compound; symmetry; observed; functional; spin magnetisation [T]
Ag2EuS4Si; No. 23; -; r²SCAN with spin–orbit coupling; 0.47
L21 AlCo2Ta; -; saturation moment per atom = 0.375 μB (L2_1); r²SCAN with spin–orbit coupling; 0.45
Co2RhZr3; No. 123; -; r²SCAN with spin–orbit coupling; 0.29
Co7Ga16Hf6; No. 225; -; r²SCAN with spin–orbit coupling; 0.12
Cr3Mg2MnS8; No. 166; -; r²SCAN with spin–orbit coupling; 0.57
Co4MnTi5; No. 123; -; r²SCAN with spin–orbit coupling; 0.26
Cr4CuGeS8; No. 216; -; r²SCAN with spin–orbit coupling; 0.52
Ti4Fe2Ga5; P2/m; -; r²SCAN with spin–orbit coupling; 0.07
Co2NTa4; No. 227; -; r²SCAN with spin–orbit coupling; 0.36
Co2GeNi; No. 139; -; r²SCAN with spin–orbit coupling; 0.91
BaCo4Sb12 skutterudite; -; -; r²SCAN with spin–orbit coupling; 0.06
L12 MnNi3; No. 221; saturation magnetisation = 1.09 T (Cu3Au(L1_2) type, ordered, extrapolated to 0 K, highest reported value); r²SCAN with spin–orbit coupling; 1.46
Co6Hf3Si2; No. 229; -; r²SCAN with spin–orbit coupling; 0.35
FeIrCuGa; F-43m; -; r²SCAN with spin–orbit coupling; 0.72
FeSc3Zn2; No. 123; -; r²SCAN with spin–orbit coupling; 0.08
CrSbSe; No. 198; -; r²SCAN with spin–orbit coupling; 0.53
Fe3Ni; No. 123; -; r²SCAN with spin–orbit coupling; 2.26
CaMoO8Pa2; No. 65; -; r²SCAN with spin–orbit coupling; 0.14
Mn3Sb2Ti2; No. 160; -; r²SCAN with spin–orbit coupling; 0.64
NbCoRhIn; F-43m; -; r²SCAN with spin–orbit coupling; 0.37
GdK3O6Sb2; No. 164; -; r²SCAN with spin–orbit coupling; 0.36
CoMnRuV; No. 216; -; r²SCAN with spin–orbit coupling; 1.13
Ni8RuS8; Fm-3m; -; r²SCAN with spin–orbit coupling; 0.09
FeMn2NSn; No. 123; -; r²SCAN with spin–orbit coupling; 0.47